DFT results

Compound; Symmetry; System; Functional; Result
Ga2Mn2Ge; P-3m1, No. 164; neutral Ge_Mn, periodic cell with 30 atoms; r²SCAN; "DOS within ~0.4 eV of EF 0.447 states/eV per atom; spin polarization P close to the Fermi level -27.50 %; net μ_spin per cell 26.17 Bohr magnetons; maximum local spin moment 2.959 Bohr magnetons"
Co3MoTi4; P4/mmm, No. 123; (110)-oriented surface, 4.3 Å thick; PET-OMat-S (machine-learned potential); surface formation energy 1.87 J/m^2
AlIn2ScN4; I-4, No. 82; (100)-oriented surface, 4.8 Å thick; MS0; calculated Eg 0.69 eV
V2CS2; P-3m1, No. 164; sheet, layer number N = 1; r²SCAN+D3(BJ); "average distance from each atom to its closest neighbor 2.181 Å; thickness between the outermost atoms 5.297 Å; unit cell dimension a 3.045 Å"